Simulation summary

cubic Laves phase ZrW₂ was studied in DFT-r2SCAN, where its net moment equals 0.00 μB/atom.
Within r2SCAN+rVV10, KAuI₃ (P2₁/c, monoclinic) is found to have a net moment of 0.00 μB/atom.
Within DFT-r2SCAN, CrAu₂ (C2/m, monoclinic) is found to have a net moment of 0.00 μB/atom.
Within r2SCAN+rVV10, lead hafnate (P4mm, tetragonal) is found to have a net moment of 0.00 μB/atom.